Computed values

crystal; symmetry; case; method; remark; result
InGaZnO₄ in the amorphous phase; -; "Ga atom (bonded to 4 O; 3.24 Å from the defect) at an O vacancy holding one H (charge -1; as H on metal; the missing O was bonded to 2 Ga and 1 Zn; nearest metals Zn at 1.6 Å, Ga at 1.8 Å, Ga at 1.9 Å, Zn at 3.2 Å and In at 3.3 Å)"; DFT-r2SCAN; "not checked against measurements; a learned potential made the glass; it may ionize in a larger cell; metals trap two of the electrons, and in HSE06 such forms are almost never as stable as charge +1; without the cell's charged background, about 0.2 eV higher per unit of positive charge; with the core hole its sign may differ"; "initial-state ΔBE(Ga 1s) vs. the Ga mean in the defect-free film -0.28 eV; initial-state ΔBE(Ga 1s) vs. the same atom without the defect 0.01 eV"
amorphous SiO₂ film surface with an areal OH density of 4.1/nm²; -; reaction O-H* + SiH2(NEt2)2 → O-SiH2(NEt2)* + HNEt2 (SiH2(NEt2)2 = bis(diethylamino)silane), 1.45 nm² supercell; r2SCAN+rVV10; "this method missed its lab check on barriers; one patch of a glass that a learned potential made; the reference surface relaxed to a lower form; the slab has a lower form"; "Ea from the adsorbed state 0.29 eV; ΔE‡ relative to the separated reactants -0.88 eV"
(30-37)[1-210] STGB in hcp Ru; -; -; DFT-PBEsol; not checked against measurements; work of separation 5.70 J/m2
free-standing (111) slab of cubic (Fm-3m) HfO₂ with 4 cation layers; -; adsorbate-free, no symmetry breaking allowed; r2SCAN on r2SCAN+rVV10 geometries; not checked against measurements; relative energy of the parent bulk polymorph, referenced to bulk monoclinic P21/c 233.2 meV per cation
Si; Fd-3m; interstitial La at the Frank partial of interstitial type, Burgers vector 1/3⟨111⟩, line along ⟨110⟩, fault plane (111), core structure: 5/7 ring, with every atom fourfold, one defect per 15.4 Å of line; DFT-r2SCAN; this method missed its lab check; "defect–dislocation binding energy at EF = EV + 0.16 eV, positive for attraction 3.73 eV; defect–dislocation binding energy at EF = EV + 0.42 eV, positive for attraction 3.75 eV"
N₂ adsorbate on a fluorinated α-Al₂O₃(0001) slab, 15.3 bridging F atoms/nm²; -; intact molecule, surface coverage 0.73 nm^-2; r2SCAN+rVV10; -; "sum of the net atomic Bader charges over the adsorbate 0.00 e; E_vac(after adsorption) − E_vac(before adsorption) 0.00 eV"
CH₃C(CH₂)NH₂ on Al/Ni-terminated NiAl(110); -; -; r2SCAN+rVV10//rev-vdW-DF2; the same calculation in rev-vdW-DF2 missed its lab check; "surface binding energy of the adsorbate, Eb (negative if bound) -1.00 eV; formation energy taking CH₄(g), NH₃(g) and H₂(g) as reference states 2.64 eV"
the reaction SiH2Br* → SiHBr* + H* on Mo(321); -; -; harmonic transition-state theory on rev-vdW-DF2; "this method missed its lab check on barriers; the saddle has no imaginary mode on a rigid slab"; "base-10 logarithm of the forward reaction rate constant in s⁻¹ at 200 °C 12.4; base-10 logarithm of the forward reaction rate constant in s⁻¹ at 300 °C 12.4; base-10 logarithm of the forward reaction rate constant in s⁻¹ at 400 °C 12.4; log10 of the backward rate constant in site⁻¹ s⁻¹ at 300 °C and unit coverages 6.0"